First-principles data

According to HSE06@PBE, Sr2PdO3 in Immm, no. 71 ((100) biaxial strain, ε∥ = +1.5%, ε⊥ = 0) has a theoretical band gap of 1.83 eV.